DFT results

r2SCAN+D3(BJ)-ATM gives karelianite (vanadium(III) oxide) a density of states within about 0.4 eV of the Fermi level of 0.480 states/eV per atom, a spin polarisation near the Fermi level of 98.97 % and a largest spin moment on one atom of 1.656 μB. Measurements on it find an ordered moment of 1.2 μB (for V).

r2SCAN+SOC gives neutral Al_Mg in Mg3Y3PdCuAl [P3, #143] (27-atom supercell) a density of states within about 0.4 eV of the Fermi level of 0.655 states/eV per atom.

r²SCAN gives a neutral Zn-on-Sb antisite in Sc6ZnSb2 [P-62m] (27-atom cell) a density of states within about 0.4 eV of the Fermi level of 1.222 states/eV per atom.

SG4 predicts that neutral V_Hf in HfTiNi2Cu2Ga2 [P-4m2, #115] (32-atom supercell) has a density of states within about 0.4 eV of the Fermi level of 0.522 states/eV per atom.